DFT results

When an O atom (bonded to 4 In and 1 Zn; to 3 In and 1 Zn without the defect; 2.96 Å from the defect) at an O vacancy holding one H (charge -1; as H on metal; the missing O was bonded to 3 In; nearest metals In at 2.1 Å, In at 2.2 Å, In at 2.3 Å, Zn at 3.1 Å and Zn at 3.2 Å) in amorphous In-Zn oxide (In:Zn = 1:1) is calculated with LAK on r2SCAN geometries (remark: such values missed their lab check; a learned potential made the glass; it may ionize in a larger cell; metals trap two of the electrons, and in HSE06 such forms are almost never as stable as charge +1), the quadrupole coupling C_Q of ¹⁷O is -1.51 MHz.